Calculated properties

crystal; case; theory; remark; result
180° domain wall on the (010) plane of Pca2_1 Hf0.125Zr0.875O2; tetragonal pattern flipped at the wall, polar layers unshifted, local structure as in the Pbca phase, one random solid-solution snapshot, N = 168 sites; PBEsol on r2SCAN+rVV10 geometries; not checked against measurements; "domain wall energy -12 mJ/m²; mean barrier for the wall to move one step, held flat (with oxygen crossing the cation plane) 210 mJ/m²"
180-degree domain wall lying in the (100) plane of tetragonal BaTiO3; with a and b clamped to SrTiO3; LDA on r2SCAN+rVV10 geometries; not checked against measurements; domain wall energy 20.3 mJ/m²
the 180° domain wall on (010) in polar orthorhombic (Pca21) Zr0.75Hf0.25O2; with the tetragonal pattern kept and the polar layers in register, cations ordered with one Hf in each 12-atom cell; PBEsol; not checked against measurements; "domain wall energy 335.5 mJ/m²; domain-wall migration barrier for a one-step shift of the whole wall, with O staying in its cation tetrahedron 27.2 mJ/m²; ΔP across the wall (O staying in its cation tetrahedron) 108.9 μC/cm²"
the 180° domain wall on (10-10) in wurtzite Al0.667Mg0.167Zr0.167N; the zigzag inversion boundary IDB*, one random arrangement of 216 sites; r2SCAN on r2SCAN+rVV10 geometries; not checked against measurements; "domain wall energy 164 mJ/m²; average domain wall migration barrier per unit area for a one-step advance of a flat wall 307 mJ/m²"
180° domain wall on the (010) plane of Pca2_1 ZrO2; with the tetragonal pattern reversed and the polar layers shifted by half a cell, strained across the polar axis by 0% along a and -1.5% along b; LDA on r2SCAN+rVV10 geometries; not checked against measurements; "domain wall energy 251.8 mJ/m²; domain-wall migration barrier for a one-step shift of the whole wall, with O staying in its cation tetrahedron 369.1 mJ/m²"
w-Al0.833Gd0.167N with a 180° domain wall on (11-20); armchair IDB, one randomly generated alloy supercell, N = 240 sites; r2SCAN on r2SCAN+rVV10 geometries; not checked against measurements; domain wall energy 242 mJ/m²
w-AlN with a 180° domain wall on (21-30); IDB*-type boundary kinked every 2½ cells, advancing by displacement of its kinks, biaxially strained by +1% in the plane normal to the polar axis; r2SCAN; not checked against measurements; "domain wall energy 265 mJ/m²; domain-wall migration barrier per unit area 181.5 mJ/m²; domain-to-domain polarization change, ΔP 260.1 μC/cm²"
the 180° domain wall on (010) in polar orthorhombic (Pca21) HfO2; with the tetragonal pattern reversed and the polar layers in register, which is locally Pbca, strained across the polar axis by +3% along a and 0% along b; PBEsol; not checked against measurements; "domain wall energy 7.5 mJ/m²; activation energy for concerted one-step motion of the full wall with oxygen crossing the cation plane 230.9 mJ/m²; polarization step across the DW, with oxygen crossing the cation plane 142.2 μC/cm²"
w-InN with a 180° domain wall on (21-30); IDB*-type boundary kinked every 2½ cells, advancing by displacement of its kinks, biaxially strained by -4% in the plane normal to the polar axis; HSE06 on r2SCAN+rVV10 geometries; not checked against measurements; "domain wall energy 280.8 mJ/m²; domain-wall migration barrier per unit area 214.1 mJ/m²"
w-GaN with a 180° domain wall on (31-40); IDB*-type boundary kinked every 3½ cells, advancing by displacement of its kinks, biaxially strained by -2% in the plane normal to the polar axis; PBEsol; not checked against measurements; "domain wall energy 399.7 mJ/m²; domain-wall migration barrier per unit area 174.5 mJ/m²; domain-to-domain polarization change, ΔP 284.2 μC/cm²"
w-ZnO with a 180° domain wall on (21-30); IDB*-type boundary kinked every 2½ cells, advancing by displacement of its kinks, biaxially strained by +4% in the plane normal to the polar axis; LDA on r2SCAN+rVV10 geometries; not checked against measurements; "domain wall energy 154.3 mJ/m²; domain-wall migration barrier per unit area 48.7 mJ/m²"
the 180° domain wall on (010) in polar orthorhombic (Pca21) Hf0.5Zr0.5O2; with the tetragonal pattern reversed and the polar layers shifted by half a cell, cations ordered in planes that alternate along a; LDA on r2SCAN+rVV10 geometries; not checked against measurements; "domain wall energy 363.2 mJ/m²; domain-wall migration barrier for a one-step shift of the whole wall, with O staying in its cation tetrahedron 334.3 mJ/m²"
the 180° domain wall on (11-20) in wurtzite Al0.833B0.167N; the armchair inversion boundary, one random arrangement of 240 sites; PBEsol on r2SCAN+rVV10 geometries; not checked against measurements; "domain wall energy 322 mJ/m²; average domain wall migration barrier per unit area for a one-step advance of a flat wall 267 mJ/m²"
w-Zn0.667Mg0.333O with a 180° domain wall on (11-20); armchair IDB, one randomly generated alloy supercell, N = 240 sites; LDA on r2SCAN+rVV10 geometries; not checked against measurements; "domain wall energy 204 mJ/m²; average domain wall migration barrier per unit area for a one-step advance of a flat wall 126 mJ/m²"
w-Al0.500Mg0.250Zr0.250N with a 180° domain wall on (10-10); IDB* zigzag wall, one random alloy configuration, 216-site supercell; PBEsol on r2SCAN+rVV10 geometries; not checked against measurements; "domain wall energy 134 mJ/m²; average domain wall migration barrier per unit area for a one-step advance of a flat wall 201 mJ/m²"
the 180° domain wall on (10-10) in wurtzite Zn0.833Mg0.167O; the zigzag inversion boundary IDB*, one random arrangement of 216 sites; r2SCAN on r2SCAN+rVV10 geometries; not checked against measurements; "domain wall energy 161 mJ/m²; average domain wall migration barrier per unit area for a one-step advance of a flat wall 227 mJ/m²"